Computed values

Formula & Symmetry & System & Functional & Remark & Result \\
\hline
MoS$_8$W$_3$ & Imm2, orthorhombic & - & optB88-vdW & - & directional harmonic mean hole mass ⟨1/m$_h$*⟩⁻¹ 0.648 m0 \\
B$_2$Cr$_5$Si & I4/mcm, tetragonal & - & vdW-DF & - & D(E) averaged from about 0.4 eV below to about 0.4 eV above E$_F$ 0.977 states/eV per atom \\
Ag$_2$CuSn & P3m1, trigonal & at a pressure of 2.5 GPa & r2SCAN+rVV10 & - & D(E) averaged from about 0.2 eV below to about 0.2 eV above E$_F$ 0.331 states/eV per atom \\
CdN$_2$Si & R3m, rhombohedral & at the lattice parameters of ZnSiN$_2$ & PBEsol & - & frequency of the lowest Γ-point optical mode (negative values denote imaginary frequencies) 47.87 1/cm \\
STe$_3$Zn$_4$ & P-43m, cubic & - & PBE+D3(BJ) & - & average electron effective mass 0.10 m0 \\
CN$_4$TiV$_4$ & P3m1, trigonal & - & SevenNet-l3i5 (machine-learned potential) & - & heat of formation -1.07 eV/atom \\
Co4GeBi & P-6m2 & - & SevenNet-0 (machine-learned potential) & without LO-TO splitting & highest optical phonon frequency at Γ 211 1/cm \\
CdMgO$_4$Zn$_2$ & P4/mmm, tetragonal & - & LDA & - & average volume per atom 10.3 A^3/atom \\
TaTi & Pm-3m, cubic & - & PET-OMAD-S (machine-learned potential) & - & heat of formation 0.09 eV/atom \\
KMgSb & P4/nmm, tetragonal & - & LDA & without LO-TO splitting & highest optical phonon frequency at Γ 272 1/cm \\
LiCaZn2 & F-43m & - & PBEsol & - & calculated band gap 0.00 eV \\
SiSn & Cm, monoclinic & +0.75% axial strain in the [010] direction & PBE & - & calculated band gap 0.00 eV \\